DFT results

[r²SCAN+rVV10] short-circuited Mo(110)/Hf₀.₅Zr₀.₅O₂(001)/Mo(110) capacitor with a polar Pca2_1 film, 8 cation planes thick, ordered alloy, bcc Mo strained to fit the film, abrupt single-domain model, polarization counted from cubic fluorite, with 1/2 O removed for each outermost cation at its top interface, polarized away from the top interface, at the interface that the polarization points toward (remark: not checked against measurements; the film reconstructed here): Zr(film)–Mo(electrode) contacts per unit interface area = 13.9 per nm², length of the shortest contact between zirconium in the film and molybdenum in the electrode = 2.79 angstrom, average Zr(film)–Mo(electrode) bond length = 3.18 angstrom